According to B3LYP-D4/C-PCM, the transition state in the aqueous cleavage of the Zn-S bond of Zn(OH)(H2O)2-SH (a cluster model of ZnS) by water (3 further explicit waters, in pure water, hydrolysis; at this point: Zn-O forms and Zn-S breaks) has a zinc–sulfur separation along the bond to the leaving group of 3.068 Å, a magnitude of the imaginary frequency ν‡ of 96 cm⁻¹, a length of the forming Zn–O bond of 2.070 Å and an angle between the incoming and leaving groups at the reaction center of 70 deg.